Crystal  Symmetry  Case  Functional  Remark  Result
gas-phase ion-pair formation e⁻ + GaMe3 → GaMe2⁺ + CH3⁻ + e⁻  -  -  B2GP-PLYP-D3(BJ)//ωB97X-D3(BJ)  not checked against measurements  thermochemical threshold energy at 0 K 9.09 eV
surface reaction cyclo[C(CH₂CH₃)CH₂CH₂CH₂CH](ads) → cyclo[C(CH₂CH₃)CH₂CH₂CHCH](ads) + H(ads) on IrSi(011) (Si termination, b < a < c setting)  -  -  RPBE//rev-vdW-DF2  not checked against measurements  reaction energy (each species adsorbed separately) -0.14 eV
amorphous Al₂O₃ film surface with an areal OH density of 7.2/nm²  -  reaction O-[C4H12NSi]* + Mo(NtBu)2(NMe2)2 → O-Mo(NtBu)2(NMe2)* + [C4H12NSi]NMe2 (Mo(NtBu)2(NMe2)2 = bis(tert-butylimido)bis(dimethylamido)molybdenum) at a full inhibitor layer of bis(dimethylamino)dimethylsilane (bound by SiMe2(NMe2)2 + H* → SiC4H12N* + C2H7N; 1.8 per nm²), cell footprint 1.11 nm²  r2SCAN+rVV10  not checked against measurements; one patch of a glass that a learned potential made; the slab has a lower form  reaction energy (from the separated reactants to the adsorbed products) 2.70 eV
decomposition of surface-bound Ti(CH₃)I₃ to surface-bound TiI₃ and CH₃ on aluminum-terminated Al₃Ti(110)  -  -  RPBE//rev-vdW-DF2  -  activation barrier from the adsorbed reactant 0.30 eV
SiMe3(NMe2) adsorbed on bare β-Si3N4(0001)  -  molecularly adsorbed at 0.67 per nm²  r2SCAN+rVV10  the surface is metastable, as it has a lower form; at best metastable, as a reacted form is lower in r2SCAN+rVV10  deformation energy of the surface 0.63 eV; deformation energy of the adsorbate 0.69 eV; interaction energy of the deformed adsorbate and surface -3.76 eV; nonlocal dispersion term of the adsorption energy -0.55 eV
Ru  P63/mmc  in tension along [0001], other stresses relaxed  RPBE  -  true tensile stress (at 1% tensile strain) 5.15 GPa; true tensile stress (at 2.5% tensile strain) 12.4 GPa; true tensile stress (at 5% tensile strain) 23.0 GPa
cubic aluminum (Al)  Fm3̄m, #225  [100] tensile test under a steady hydrostatic tensile preload of 2 GPa, otherwise free to deform, stress and strain zeroed after preloading  RPBE  not checked against measurements; in r2SCAN an instability sets in before the peak  ideal tensile strength (first peak of the true stress) 9.90 GPa; engineering tensile strain at the peak stress 32.5 %
the gas-phase dissociation S2F2 → SSF + F  -  parent molecule: disulfur difluoride  CCSD(T)//ωB97X-D3(BJ)  not checked against measurements  bond dissociation energy at 0 K 3.10 eV
BC on Al-terminated gamma-TiAl(110)  -  -  RPBE//rev-vdW-DF2  the same calculation in rev-vdW-DF2 missed its lab check  formation energy (against BH3(g), CH4(g) and H2(g)) 0.86 eV
gaseous SnF2 in the saturated vapor over solid Sn2F4  -  molecules joined by long bonds, space group C2/c, 4 formula units per primitive cell  rev-vdW-DF2  this method missed its lab check on differences between like compounds; melting and decomposition are ignored; this functional's sublimation energies depend on the pseudopotentials  mole fraction (at the temperature where the vapor pressure is 1 Torr) 0.47
pristine monoclinic HfO₂(1̄11)  -  surface O atom (bonded to 3 Hf, and to Mo of the adsorbate; 0.3 Å below the adsorbate-free surface's top heavy atom) beside intact adsorbed MoF6, surface coverage 0.76 nm⁻²  PBEsol ΔSCF on r2SCAN+rVV10 geometries  its lab check passed, but had no case like this; at best metastable, as a reacted form is lower; less sure, as electrons probably drifted into a level that the hole pulls down  core-level O 1s binding energy (from the vacuum level of the adsorbate-free surface, calibrated to one measured line) 537.27 eV; core-level O 1s binding-energy shift (relative to the substrate's own line) 1.62 eV
amorphous Ta2O5 with 4.7 OH per nm²  -  reaction Hacac → acac* + H* (by O-H scission; Hacac = acetylacetone (enol)), 1.27 nm² cell  rev-vdW-DF2//r2SCAN+rVV10  r2SCAN+rVV10 missed its lab check on barriers; one patch of a glass that a learned potential made; the slab has a lower form  activation barrier (from the adsorbed state) 0.19 eV; transition-state energy (relative to the separated reactants) -0.98 eV
clean Mo(110)  -  reaction [C6H5N]H* + SiH3(NiPr2) → [C6H5N]SiH3* + HNiPr2 (SiH3(NiPr2) = (diisopropylamino)silane) at a full inhibitor layer of aniline (bound by aniline → C6H6N* + ½ H2; 2.6 per nm²), cell footprint 1.54 nm²  rev-vdW-DF2//r2SCAN+rVV10  not checked against measurements  reaction energy (from the separated reactants to the adsorbed products) -0.42 eV; reaction energy (from the separated reactants to the separated products) 0.13 eV
HfF4(100) with one added HfF4 unit  -  reaction Hf(CH3)2* + F* + Al(CH3)3(g) → Hf(CH3)3* + AlF(CH3)2(g) at the added Hf atom (originally bonded to 6 F), 1.52 nm² cell  rev-vdW-DF2//r2SCAN+rVV10  not checked against measurements  reaction energy of the ligand's uptake 0.16 eV
cubic scandium trialuminide (Al₃Sc)  Pm3̄m, #221  suspended (100)-oriented film, 0.61 nm in thickness,, 3 atomic planes, both outermost planes Al, [011] transport at 300 K  r2SCAN meta-GGA  not checked against measurements  ballistic conductance per width (Fermi level shifted by -0.2 eV) 8.08 G₀/nm; ballistic conductance per width (Fermi level shifted by -0.1 eV) 7.11 G₀/nm; ballistic conductance per width (Fermi level shifted by +0.1 eV) 4.17 G₀/nm; ballistic conductance per width (Fermi level shifted by +0.2 eV) 4.00 G₀/nm
non-crystalline Al₂O₃ layer over a non-crystalline InGaZnO₄ underlayer  -  O atom (bonded to 1 H at 0.98 Å, 1 Al at 1.94 Å and 1 Ga at 1.94 Å; bonded to the added H; 0.9 Å into the amorphous InGaZnO4 from the interface) at a Ga vacancy with added 2 H (charge -1; 2.0 Å into the amorphous InGaZnO4 from the interface) in a stack  HSE06 ΔSCF  atoms' shifts narrowly missed their lab check; one small model of the interface; includes a wider rearrangement of the stack; a lower structure may be missing  core-level O 1s binding-energy shift (relative to the mean line inside the amorphous InGaZnO4 without the defect) 0.69 eV
amorphous phase of In-Ga-Zn-O with 2:1:1 cation stoichiometry  -  O atom (bonded to 3 In and 1 Zn; 2.71 Å from the defect) at interstitial H (charge -1; as a hydroxyl; nearest metals In at 2.6 Å, Zn at 2.6 Å, In at 2.6 Å, In at 2.6 Å and Zn at 2.7 Å)  r2SCAN meta-GGA  such values missed their lab check; a learned potential made the glass; it may ionize in a larger cell; metals trap two of the electrons, and in HSE06 such forms are almost never as stable as charge +1  quadrupole coupling C_Q of ¹⁷O 2.61 MHz; field-gradient asymmetry η 0.73
aqueous Ge-O scission with F⁻ as the etching species (GeCl(OH)₂-OGeH₃ cluster for GeO₂)  -  3 additional explicit H₂O, etchant at 1 mol L⁻¹, associative reaction path  ωB97M-V/SMD//B3LYP-D4  this method missed its lab check  gas-phase electronic part of the Gibbs energy barrier at 25 °C 84.1 kJ/mol; continuum solvation part of the Gibbs energy barrier at 25 °C -23.6 kJ/mol; zero-point part of the Gibbs energy barrier at 25 °C -6.3 kJ/mol; thermal enthalpy part of the Gibbs energy barrier at 25 °C -6.5 kJ/mol; entropic (-TΔS) part of the Gibbs energy barrier at 25 °C 14.8 kJ/mol
monoclinic ordered Hf₀.₅Zr₀.₅O₂  Pc, #7  germanium-for-hafnium substitution (GeHf), polar orthorhombic phase, Hf and Zr in alternate (001) planes, charge -1, spin 1/2, about C1 symmetry, nucleus: O with 1 Hf at 2.09 Å, 2 Zr at 2.10 to 2.22 Å and 1 Ge at 2.39 Å, 2.39 Å from the atom with the most spin  HSE06 hybrid DFT  this charge is never the stable one  principal ¹⁷O hyperfine value (smallest in size) -19.6 MHz; principal ¹⁷O hyperfine value (middle in size) -19.7 MHz; principal ¹⁷O hyperfine value (largest in size) -38.7 MHz; core-polarization part of the isotropic ¹⁷O hyperfine coupling 4.72 MHz
the reaction BH2Cl* → BHCl* + H* on W(110)  -  -  r2SCAN+rVV10//rev-vdW-DF2  the same calculation in rev-vdW-DF2 missed its lab check  activation barrier from the adsorbed reactant 0.46 eV; energy of the transition state relative to the gas-phase reactant -2.75 eV
interstitial B in a stack of orthorhombic Hf0.5Zr0.5O2 between TiN(111) electrodes with 5.6 more O per nm²  -  d = 1.6 Å from the electrode's outermost plane, interface 1, 6.3×10¹³ cm^-2  LAK  one site in one model; the defect moves or rebonds away from this site; not checked against measurements  formation energy at the electrode's Fermi level (against α-rhombohedral B) 1.27 eV
a free-standing (100) film of 10 cation layers cut from rutile (P42/mnm) TiO2  -  bare  one-shot HSE06 on r2SCAN+rVV10 orbitals and geometries  not checked against measurements; the k-mesh can miss a band edge  ionisation energy (face with the higher vacuum level) 8.50 eV; ionisation energy (face with the lower vacuum level) 8.47 eV
hexagonal vanadium disilicide (VSi₂)  P6₂22, #180  (112̄1) surface, outer planes as cut: VSi2/Si/VSi/VSi2 at depths of 0.0/1.4/1.5/1.8 Å  RPBE//rev-vdW-DF2  not checked against measurements  surface energy 2.33 J/m2
orthorhombic palladium monosilicide (PdSi)  Pnma, #62  Pd_Si–V_Si defect complex  PBEsol + transition-state theory with r2SCAN vibrations  the same calculation in r2SCAN missed its lab check on diffusion in compounds; a lower path may exist  log10 of the defect's own diffusion coefficient in cm²/s at 300 °C (along c) -12.3